Simulation summary

amorphous InGaZnO4, Zn atom (neighbours O at 1.93, 2.04 and 2.04 Å; H at 1.69 Å; nearest metal Zn at 2.70 Å; 1.69 Å from the defect) at an O vacancy holding one H (charge 0; as H on metal; the missing O was bonded to 1 Ga and 3 Zn; nearest metals Zn at 1.7 Å, Zn at 1.9 Å, Ga at 2.1 Å, Zn at 2.2 Å and In at 3.4 Å)
functional: LAK on r²SCAN geometries
remark: not checked against measurements; a learned potential made the glass; it may ionize in a larger cell; the isotropic part lacks core polarization; this form is never the stable one in HSE06
a_iso(⁶⁷Zn): -22.3 MHz
principal ⁶⁷Zn hyperfine coupling constant of smallest magnitude: -12.7 MHz
intermediate-magnitude ⁶⁷Zn A-tensor principal component: -23.0 MHz
largest-magnitude ⁶⁷Zn A-tensor principal component: -31.3 MHz

a-InZnO (In:Zn = 1:5), Zn atom (neighbours O at 1.86, 1.94 and 1.98 Å; nearest metal Zn at 2.62 Å; 2.21 Å from the defect) at an O vacancy with one H 2.7 Å away (charge 0; as H on metal; the missing O was bonded to 1 In and 2 Zn; the metals nearest to the vacant site are In at 1.7 Å, Zn at 2.2 Å, Zn at 2.5 Å, Zn at 2.6 Å and Zn at 3.1 Å)
functional: HSE06 on r²SCAN geometries
remark: not checked against measurements; a learned potential made the glass; the isotropic part lacks core polarization; this form is never the stable one in HSE06
a_iso(⁶⁷Zn): 11.2 MHz
principal ⁶⁷Zn hyperfine coupling constant of smallest magnitude: 4.0 MHz
intermediate-magnitude ⁶⁷Zn A-tensor principal component: 7.0 MHz
largest-magnitude ⁶⁷Zn A-tensor principal component: 22.7 MHz

amorphous 3:1:1 indium-gallium-zinc oxide, Zn atom (neighbours O at 1.94, 1.99 and 2.00 Å; H at 1.74 Å; nearest metal In at 2.85 Å; 1.74 Å from the defect) at an O vacancy holding one H (charge 0; as H on metal; the missing O was bonded to 2 In and 1 Zn; nearest metals In at 1.9 Å, Zn at 2.0 Å, In at 2.5 Å, Ga at 3.3 Å and In at 3.5 Å)
functional: r2SCAN
remark: not checked against measurements; a learned potential made the glass; it may ionize in a larger cell; the isotropic part lacks core polarization; this form is never the stable one in HSE06
a_iso(⁶⁷Zn): -7.3 MHz
principal ⁶⁷Zn hyperfine coupling constant of smallest magnitude: -2.6 MHz
intermediate-magnitude ⁶⁷Zn A-tensor principal component: -7.5 MHz
largest-magnitude ⁶⁷Zn A-tensor principal component: -11.7 MHz

amorphous 2:3:1 indium-gallium-zinc oxide, Zn atom (neighbours O at 1.96, 1.99, 2.04 and 2.07 Å; nearest metal Ga at 2.62 Å; 3.15 Å from the defect) at an O vacancy holding one H (charge 0; as H on metal; the missing O was bonded to 3 In; nearest metals In at 2.0 Å, In at 2.1 Å, Ga at 2.4 Å, In at 2.6 Å and Ga at 3.1 Å)
functional: HSE06 on r²SCAN geometries
remark: not checked against measurements; a learned potential made the glass; it may ionize in a larger cell; the isotropic part lacks core polarization; this form is never the stable one in HSE06
a_iso(⁶⁷Zn): 59.2 MHz
principal ⁶⁷Zn hyperfine coupling constant of smallest magnitude: 49.2 MHz
intermediate-magnitude ⁶⁷Zn A-tensor principal component: 55.1 MHz
largest-magnitude ⁶⁷Zn A-tensor principal component: 73.4 MHz

amorphous Ga-Zn oxide (Ga:Zn = 2:1), Zn atom (neighbours O at 1.87, 1.91, 2.03 and 2.05 Å; nearest metal Zn at 2.72 Å; 6.49 Å from the defect) at an O vacancy holding one H (charge 0; as H on metal; the missing O was bonded to 2 Ga and 1 Zn; nearest metals Ga at 1.8 Å, Ga at 1.9 Å, Zn at 3.3 Å, Ga at 3.3 Å and Ga at 3.3 Å)
functional: LAK on r²SCAN geometries
remark: not checked against measurements; a learned potential made the glass; the structure isn't a minimum in HSE06; it may ionize in a larger cell; the isotropic part lacks core polarization; this form is never the stable one in HSE06
a_iso(⁶⁷Zn): 14.4 MHz
principal ⁶⁷Zn hyperfine coupling constant of smallest magnitude: 13.5 MHz
intermediate-magnitude ⁶⁷Zn A-tensor principal component: 14.0 MHz
largest-magnitude ⁶⁷Zn A-tensor principal component: 15.6 MHz

amorphous 3:2:1 indium-gallium-zinc oxide, Zn atom (neighbours O at 1.86, 1.89 and 1.97 Å; nearest metal In at 3.06 Å; 2.17 Å from the defect) at an O vacancy with one H 3.4 Å away (charge 0; as H on metal; the missing O was bonded to 2 In and 2 Ga; the metals nearest to the vacant site are Ga at 1.9 Å, In at 2.0 Å, Zn at 2.2 Å, Ga at 2.9 Å and Zn at 3.7 Å)
functional: r2SCAN
remark: not checked against measurements; a learned potential made the glass; the isotropic part lacks core polarization; this form is never the stable one in HSE06
a_iso(⁶⁷Zn): 29.5 MHz
principal ⁶⁷Zn hyperfine coupling constant of smallest magnitude: 26.7 MHz
intermediate-magnitude ⁶⁷Zn A-tensor principal component: 27.9 MHz
largest-magnitude ⁶⁷Zn A-tensor principal component: 33.8 MHz

amorphous 5:1:6 indium-gallium-zinc oxide, Zn atom (neighbours O at 1.90, 1.93 and 1.94 Å; nearest metal In at 2.75 Å; 1.9 Å from the defect) at an O vacancy holding one H (charge 0; as H on metal; the missing O was bonded to 2 In and 2 Zn; nearest metals Zn at 1.9 Å, In at 2.0 Å, In at 2.0 Å, Zn at 2.3 Å and Zn at 3.1 Å)
functional: LAK on r²SCAN geometries
remark: not checked against measurements; a learned potential made the glass; it may ionize in a larger cell; the isotropic part lacks core polarization; this form is never the stable one in HSE06
a_iso(⁶⁷Zn): 145 MHz
principal ⁶⁷Zn hyperfine coupling constant of smallest magnitude: 135 MHz
intermediate-magnitude ⁶⁷Zn A-tensor principal component: 136 MHz
largest-magnitude ⁶⁷Zn A-tensor principal component: 165 MHz

amorphous Ga-Zn oxide (Ga:Zn = 1:2), Zn atom (neighbours O at 1.90, 1.93 and 1.99 Å; H at 1.71 Å; nearest metal Zn at 2.90 Å; 1.71 Å from the defect) at an O vacancy holding one H (charge 0; as H on metal; the missing O was bonded to 1 Ga and 2 Zn; nearest metals Zn at 1.7 Å, Ga at 1.9 Å, Zn at 2.3 Å, Zn at 3.2 Å and Zn at 3.4 Å)
functional: r2SCAN
remark: not checked against measurements; a learned potential made the glass; it may ionize in a larger cell; the isotropic part lacks core polarization; this form is never the stable one in HSE06
a_iso(⁶⁷Zn): 44.0 MHz
principal ⁶⁷Zn hyperfine coupling constant of smallest magnitude: 39.8 MHz
intermediate-magnitude ⁶⁷Zn A-tensor principal component: 41.2 MHz
largest-magnitude ⁶⁷Zn A-tensor principal component: 50.9 MHz

amorphous In-Zn oxide (In:Zn = 5:1), Zn atom (neighbours O at 1.85, 1.86 and 1.94 Å; H at 1.75 Å; nearest metal In at 3.08 Å; 1.75 Å from the defect) at interstitial H (charge 0; as H on metal; nearest metals Zn at 1.8 Å, In at 2.2 Å, In at 2.8 Å, In at 3.0 Å and Zn at 3.1 Å)
functional: LAK on r²SCAN geometries
remark: a learned potential made the glass; the structure isn't a minimum in HSE06; the isotropic part lacks core polarization; this form is never the stable one in HSE06
a_iso(⁶⁷Zn): -58.9 MHz
principal ⁶⁷Zn hyperfine coupling constant of smallest magnitude: -44.9 MHz
intermediate-magnitude ⁶⁷Zn A-tensor principal component: -53.3 MHz
largest-magnitude ⁶⁷Zn A-tensor principal component: -78.5 MHz

amorphous Ga-Zn oxide (Ga:Zn = 1:5), Zn atom (neighbours O at 1.89, 1.94 and 1.98 Å; nearest metal Zn at 2.65 Å; 1.91 Å from the defect) at an O vacancy holding one H (charge 0; as H on metal; the missing O was bonded to 4 Zn; nearest metals Zn at 1.9 Å, Zn at 2.0 Å, Zn at 2.1 Å, Zn at 2.4 Å and Zn at 3.6 Å)
functional: HSE06 on r²SCAN geometries
remark: not checked against measurements; a learned potential made the glass; the isotropic part lacks core polarization; this form is never the stable one in HSE06
a_iso(⁶⁷Zn): 180 MHz
principal ⁶⁷Zn hyperfine coupling constant of smallest magnitude: 169 MHz
intermediate-magnitude ⁶⁷Zn A-tensor principal component: 171 MHz
largest-magnitude ⁶⁷Zn A-tensor principal component: 201 MHz